tetragonal Sc$_{2}$AgGa$_{2}$ in P4/mbm, (100) face, slab thickness = 10.1 Å
functional: MACE-MPA-0 (machine-learned potential)
surface energy: 1.4 J/m2